Simulation summary

crystal	symmetry	system	theory	DFT-RPBE band gap energy E_g [eV]	experiment
ScOs2	Fd-3m	compare: structure	RPBE	0.00	ScOs2 (C14, P63/mmc): band gap = 0 eV (a metal, no gap)
UBC	Pnma	compare: structure	RPBE	0.00	-
scandium palladium arsenide ScPdAs	P6̄2m	compare: structure	RPBE	0.00	-
potassium cyanide	R3m	compare: mixture	RPBE	5.30	-
beryllium rhenium nitride Be₄ReN₅	Cc	compare: mixture	RPBE	1.49	-
K₂PtAt₆	P4/mnc	compare: unasked	RPBE	0.68	-
barium beryllium silicide BaBeSi	P6₃/mmc	compare: mixture	RPBE	0.00	-
La2BiAs	R-3m	compare: mixture	RPBE	0.00	-
Li2Fe4S7	P1	compare: mixture	RPBE	0.53	-
SrSe₇O₁₅	Pm	compare: mixture	RPBE	2.90	-
MgRh2H6	I4/mmm	compare: mixture	RPBE	0.00	-
zirconium titanium silicide ZrTi₂Si₆	Cmcm	compare: mixture	RPBE	0.00	-